formula  space group  case  theory  remark  result
3C-SiC  F-43m  Zn on Si's site, in its lowest form at each charge  r²SCAN  not checked against measurements  V$_{rel}$ (q = -1, E$_F$ = VBM) 5.1 Å3; trace of the relaxation volume tensor for q = -1, E$_F$ at the CBM 5.5 Å3; biaxial strain coefficient of the formation energy ((001) plane, tensile strain positive) in charge state -1, Fermi energy at the valence-band maximum -97 meV/%; dE_f/dε for uniaxial stress ∥ [110] (ε > 0 in tension, q = -1, E$_F$ = E$_{VBM}$, min. over orientations) -73 meV/%; max. dE_f/dε over orientations (uniaxial stress ∥ [110], tensile ε > 0, q = -1, E$_F$ = E$_{VBM}$) -30 meV/%
amorphous indium gallium zinc oxide with an atomic ratio of In:Ga:Zn = 5:1:6  -  O atom (bonded to 2 In and 1 Zn; to 2 In and 2 Zn without the defect; 2.74 Å from the defect) at an O vacancy (charge +2; the missing O was bonded to 2 In and 1 Zn; nearest metals Zn at 2.1 Å, In at 2.4 Å, In at 2.4 Å, Zn at 3.0 Å and In at 3.3 Å)  r²SCAN  not checked against measurements; a learned potential made the glass; includes a lasting rearrangement of the glass; without the cell's charged background, about 0.2 eV higher per unit of positive charge; with the core hole its sign may differ  initial-state O 1s core-level shift (CLS) from the mean O binding energy in the defect-free film -0.27 eV; initial-state oxygen 1s core-electron binding energy minus that of the same atom without the defect -0.42 eV
exit-channel complex of the gas-phase TaI$_5$ + Si$_2$H$_6$ → Ta(SiH$_3$)I$_4$ + SiH$_3$I silylation  -  multiplicity = 1  ωB97X-D3(BJ)  -  distance between the Si and I atoms that become bonded in the reaction 2.44 Å; Mayer bond order of the new Si–I bond made by the reaction 1.06
pristine Ta(110)  -  ordered monolayer of the phosphonic acid C12H27O3P (R-PO(OH)2 → RPO3* + H2, R = dodecyl), 4.35 molecules/nm², 1 per cell  optB88-vdW on rev-vdW-DF2 geometries  not checked against measurements; noisy by about 0.05 eV  work function of the bare surface 4.99 eV
gaseous GaH2(NEt2)  -  name: (diethylamido)dihydridogallium  CCSD(T)//ωB97X-D3(BJ)  -  IE_v 8.25 eV
pristine Al(111)  -  O atom (bonded to H and C, and to Al of the surface; donating an H bond to O) of intact adsorbed acetylacetone (enol), coverage 0.91 × 10¹⁴ cm⁻²  r²SCAN+rVV10  -  length of the O–H bond 0.99 Å; length of the O–C bond 1.54 Å; O(adsorbate)-Al(surface) bond distance 1.95 Å; H···acceptor distance of the hydrogen bond donated to O 1.80 Å; vertical distance above the highest heavy atom of the adsorbate-free surface 2.1 Å
amorphous indium gallium zinc oxide with an atomic ratio of In:Ga:Zn = 1:3:2  -  Ga atom (bonded to 5 O at 1.83 to 2.08 Å), melt-quench model no. 3, without defects  r²SCAN  such values missed their lab check; a learned potential made the glass  gallium-71 quadrupolar coupling C_Q -24.6 MHz; asymmetry η$_Q$ of the quadrupole coupling tensor 0.15
atom of titanium in place of silicon at the coincidence boundary between the Si-terminated (111) face of CoSi$_2$ and (0001)-oriented β-Si$_3$N$_4$  -  substitutional solute on the Si sublattice at 2.3 Å from the interfacial plane, 0.49 nm² per solute, 4:1 supercell matching, rotation 0°, in-plane strain in Si$_3$N$_4$ of -1.2% and -1.2%  r²SCAN  not checked against measurements; an idealized interface, with no sites tried inside the Si3N4  E$_{seg}$ vs. substitutional solute in bulk CoSi$_2$ (E$_{seg}$ < 0: segregation favored) -0.07 eV
diamond cubic silicon  -  $\mathrm{Fe_{i}}$–$\mathrm{Ge_{Si}}$ complex, charge +1, spin 3/2, about Cs symmetry, nucleus: Si with 4 Si at 2.35 to 2.39 Å and 1 Fe at 2.78 Å, 2.78 Å from the atom with the most spin, mean of 2 alike  DD-PBE0 on HSE06 geometries  -  atomic spin population (Voronoi partitioning) -0.011 electrons
amorphous indium gallium zinc oxide with an atomic ratio of In:Ga:Zn = 3:1:2  -  O atom (bonded to 2 In and 1 Ga; 3.59 Å from the defect) at interstitial H (charge +1; as a hydroxyl; nearest metals Zn at 2.3 Å, Ga at 2.4 Å, Zn at 2.7 Å, In at 2.8 Å and Ga at 2.9 Å)  HSE06 on r²SCAN geometries  such values missed their lab check; a learned potential made the glass  ¹⁷O NMR quadrupolar coupling parameter C_Q -3.47 MHz
hexagonal tantalum nitride  P$\bar{6}$m2  WC-type, uniaxial strain perpendicular to (0001), lateral lattice parameters fixed  r²SCAN  past the first instability in r2SCAN  true axial stress σ$_t$ under 15% tensile strain 85.9 GPa; true axial stress σ$_t$ under 18% tensile strain 95.4 GPa; true axial stress σ$_t$ under 21% tensile strain 103.0 GPa; true axial stress σ$_t$ under 24% tensile strain 108.8 GPa; true axial stress σ$_t$ under 27% tensile strain 113.1 GPa; true axial stress σ$_t$ under 30% tensile strain 116.0 GPa
oxygen vacancy near the a-Al$_2$O$_3$/a-InGaZn$_4$O$_7$ interface  -  0.2 Å into the amorphous InGaZn4O7 from interface 2, total charge +1, reaction: H in the O vacancy → the vacancy + H on a nearby anion  r²SCAN + harmonic transition-state theory  one path at one site in one model; may include a change elsewhere in the stack; only H's modes are counted; no tunnelling; not checked against measurements  H/D KIE for the forward step at 125 °C 1.8; H/D KIE for the forward step at 400 °C 1.6
methylated amorphous SiO2 (a model of SiOCH), with 2.8 Si-CH3 and 1.4 OH per nm²  -  reaction OctSH → C8H17S* + H* (by S-H scission, opening one of the surface's Si-O bonds; OctSH = 1-octanethiol), 2.90 nm² cell, gas at 10 Pa  transition-state theory on rev-vdW-DF2//r²SCAN+rVV10  this method missed its lab check on sticking probabilities; one patch of a glass that a learned potential made; the product can fall back, so it assumes a further step that takes 1 s; the slab may have a lower form  log10 of the site-normalized net reaction rate in s⁻¹ at 150 °C, with competing channels neglected -12.6; log10 of the site-normalized net reaction rate in s⁻¹ at 250 °C, with competing channels neglected -13.2; log10 of the site-normalized net reaction rate in s⁻¹ at 350 °C, with competing channels neglected -13.5; log10 of the site-normalized net reaction rate in s⁻¹ at 450 °C, with competing channels neglected -13.8
amorphous InGaZnO4  -  Ga atom (bonded to 4 O; 2.43 Å from the defect) at an O vacancy (charge +2; the missing O was bonded to 1 In, 1 Ga and 1 Zn; nearest metals In at 2.2 Å, Ga at 2.4 Å, Zn at 2.7 Å, Zn at 2.8 Å and In at 3.2 Å)  HSE06 on r²SCAN geometries  such values missed their lab check; a learned potential made the glass  gallium-71 quadrupolar coupling C_Q -21.5 MHz
a free-standing (100) film of 6 cation layers cut from monoclinic (P21/c) HfO2  -  with 1 × (O replaced by NH) on each face per 27 Å² cell  r²SCAN+rVV10  not checked against measurements; sensitive to the arrangement of H  unsigned vacuum potential jump ΔV$_{vac}$ between opposite faces 0.00 eV; Δ(E$_{vac}$ − E$_{VBM}$) relative to the bare film (bulk VBM, mean of the two faces) -1.59 eV
the gas-phase silylation SnCl4 + SiH4 → Sn(SiH3)Cl3 + HCl  -  -  r²SCAN-D4//ωB97X-D3(BJ)  not checked against measurements  enthalpy of activation at 298 K (singlet pathway, from separated reactants) 172.3 kJ mol⁻¹